Simulation summary

Ge4PbSi3 (R3m) was studied in LAK, where its density of electronic states g(E) within roughly 0.2 eV on either side of the Fermi level equals 0.098 states/eV per atom. Within r²SCAN, paramontroseite O2V (+5.4% shear deformation between [001] and [100]) is found to have a computed energy gap of 0.00 eV. Experiment gives unstrained O2V (monoclinic) a band gap of 0.6 eV (semiconducting phase, approximate value). Within OFR2, AgCo2Ta (P4/mmm) is found to have a volume per atom of 13.5 Å^3/atom. Within AM05, Ag2CdSiS4 (Pmn21) is found to have an average electron effective mass of 0.19 m₀. Within rVV10, Mo3S5Te3Zr (P3m1) is found to have a volume per atom of 22.0 Å^3/atom. Within vdW-DF3-opt2, WHf2S5Te (P3m1) is found to have a density of electronic states g(E) within roughly 0.2 eV on either side of the Fermi level of 0.521 states/eV per atom. Within r2SCAN+rVV10, ZnNi2Ga (P4/mmm) is found to have a density of electronic states g(E) within roughly 0.2 eV on either side of the Fermi level of 0.521 states/eV per atom and an average electron speed at the Fermi level of 5.265 10⁵ m/s. Rb2CuAgZn2Se4 (C2/m) was studied in HLE17 (remark: doubtful), where its hole effective mass mh* harmonically averaged over directions equals 1.212 m₀. GaN2Zn (P-4m2) was studied in BEEF-vdW, where its density of electronic states g(E) within roughly 0.4 eV on either side of the Fermi level equals 0.520 states/eV per atom and its highest Γ-point phonon frequency of the simulation cell equals 611.8 cm^-1. Within r²SCAN, Ag2GaBSe4 (I-4) is found to have a highest Γ-point phonon frequency of the simulation cell of 535.9 cm^-1. Within HSE12s, Pd3Zn (I4/mmm) is found to have a lowest Γ-point phonon frequency excluding acoustic modes (imaginary reported as negative) of 126.3 cm^-1. YSc2AlN4 (R-3m) (+1.6% biaxial strain in the (10-10) plane, other dimensions held) was studied in r²SCAN, where its lowest Γ-point phonon frequency excluding acoustic modes (imaginary reported as negative) equals 119.8 cm^-1. Within r²SCAN, CNaOP (R-3) (remark: doubtful) is found to have an average electron effective mass of 1.57 m₀. Within rMS-RPBEl, RuO2 (P42/mnm) (+3.38% shear strain between [100] and [001]) is found to have a density of electronic states g(E) within roughly 0.2 eV on either side of the Fermi level of 0.506 states/eV per atom, an E_strain of 4.505 meV atom⁻¹ and a shearing stress (τ) of 4.008 GPa. Within SevenNet-l3i5 (machine-learned potential), Al2Co4NbTi (Pmm2) (remark: without LO-TO splitting) is found to have an ω_max(Γ) of 394 cm^-1. Within r²SCAN, Cd3S2Se (C2/c) (remark: without LO-TO splitting) is found to have an ω_max(Γ) of 261 cm^-1. CsCl-type AlRu was studied in LDA, where its density of electronic states g(E) within roughly 0.2 eV on either side of the Fermi level equals 0.775 states/eV per atom and its average electron speed at the Fermi level equals 5.726 10⁵ m/s. LaPdPt4 (F-43m) was studied in revTPSS, where its density of electronic states g(E) within roughly 0.2 eV on either side of the Fermi level equals 0.572 states/eV per atom. Within PBEsol, VWGe2Si2 (C2/m) is found to have an incompressibility of 189 GPa. Ge7S2Se2Te3 (R-3m) was studied in PBEsol (remark: without LO-TO splitting), where its ω_max(Γ) equals 232 cm^-1. Within r²SCAN, Au5Nb (Cmmm) (-0.8% [001] uniaxial strain) is found to have a maximum first-shell bond length around gold of 3.039 angstrom and a strain averaged over the two transverse directions of 0.362 %. Within r²SCAN, anti-NiAs-type NNb (biaxially strained by +1% in the (11-20) plane) is found to have a unit cell dimension a of 2.988 angstrom, a unit-cell parameter c of 5.636 angstrom, a crystal density of 8.218 g/cc, an avg. NN distance rNN of 2.218 angstrom, a shortest N–X distance (X in the first shell) of 2.218 angstrom and a maximum first-shell bond length around nitrogen of 2.229 angstrom. As measured, unstrained NNb (NaCl type, Fm-3m) has a density of 8.4 g/cm³. As measured, unstrained NNb (hexagonal, P63/mmc) has a = 2.968, c = 5.548 Å. Within PBEsol, NaO2Ta (P63/mmc) is found to have a volume per atom of 10.8 Å^3/atom. Within HSE06, Ag3Ni2Ti3 (P-62m) is found to have a computed energy gap of 0.00 eV. MoNbP3V (R3) (biaxially strained by +1.6% in the (0001) plane) was studied in r²SCAN, where its unit cell dimension a equals 5.708 angstrom, its unit-cell parameter c equals 9.511 angstrom, its crystal density equals 6.176 g/cc, its avg. NN distance rNN equals 2.455 angstrom, its shortest Nb–X distance (X in the first shell) equals 2.482 angstrom and its maximum first-shell bond length around niobium equals 2.505 angstrom. GaAl4N5 (Imm2) (+0.5% uniaxial strain along [100]) was studied in PBEsol, where its volume per atom equals 10.7 Å^3/atom. BCo (Cmcm) (+3.38% shear deformation between [010] and [100]) was studied in HSE06, where its computed energy gap equals 0.00 eV. As measured, unstrained BCo (Pnma) has a band gap of 0 eV (a metal, no gap). Ti2Se (P63/mmc) (on the lattice of Zr2Se) was studied in HSE06, where its computed energy gap equals 0.00 eV. BaCa2Zn (P4/mmm) was studied in r2SCAN+SOC, where its volume per atom equals 37.5 Å^3/atom. Within vdW-DF-cx, FePb2 (Fmmm) (remark: doubtful: it includes the strain energy of another functional's geometry) is found to have a ΔEf of 0.29 eV atom⁻¹. Within r²SCAN, Au3Hf2Mg (P4/mmm) is found to have a ΔEf of -0.50 eV atom⁻¹. CoMoRu4 (R3) (biaxially strained by +1.6% in the (0001) plane) was studied in r²SCAN, where its unit cell dimension a equals 4.735 angstrom, its unit-cell parameter c equals 12.59 angstrom, its crystal density equals 11.39 g/cc, its avg. NN distance rNN equals 2.601 angstrom, its shortest Co–X distance (X in the first shell) equals 2.595 angstrom and its maximum first-shell bond length around cobalt equals 2.734 angstrom.